DFT (r2SCAN) run on fluorite CoSi₂ Σ11 (113)[11̄0] symmetric tilt boundary with Ru replacing Co, solute coverage 1.07 atoms/nm² (remark: not checked against measurements) finished: segregation energy from the same sort of site in bulk CoSi₂ (negative if bound) at the most stable site = -1.47 eV